- ZrVO$_{4}$ [P2/c, no. 13], (010) surface plane: band alignment (HSE06, as a correction to r2SCAN+rVV10) (remark: about 0.5 eV less on a face of like energy) barrier for holes from CdTe by HSE06 at the most stable face 1.68 eV
- LiGaMo2O8 [P-1], (10-1) surface: band alignment (HSE06, as a correction to r2SCAN+rVV10) (remark: about 0.5 eV more on a face of like energy) barrier for holes from CdTe by HSE06 at the most stable face 3.48 eV